Calculated properties

- 4H-SiC, Be-for-Si substitution adjacent to a Sc-for-Si substitution, 4H polytype, charge 0, spin 1/2, on the quasi-cubic site of Si and the quasi-cubic site of Si, about C1 symmetry, nucleus: C with 1 C at 1.50 Å, 1 Be at 1.89 Å, 2 Si at 1.95 Å and 1 Sc at 2.40 Å, 1.5 Å from the atom with the most spin: HSE06 hybrid DFT isotropic ¹³C hyperfine coupling a 26.2 MHz, axial ¹³C hyperfine coupling b (A∥ = a + 2b) 23.2 MHz, net spin on the atom (in its Voronoi cell) 0.237 electrons, net s spin on the atom (in its PAW sphere) 0.008 electrons, net p spin on the atom (in its PAW sphere) 0.121 electrons
- diamond (C), substitutional Al adjacent to substitutional Mg, charge +1, spin 1, about C3v symmetry, nucleus: C with 4 C at 1.49 to 1.55 Å, 1.49 Å from the atom with the most spin, mean of 3 alike: r²SCAN on HSE06 geometries (remark: in a test radical the isotropic part was over 25% off the all-electron value) isotropic ¹³C hyperfine coupling a -7.82 MHz, axial ¹³C hyperfine coupling b (A∥ = a + 2b) 0.81 MHz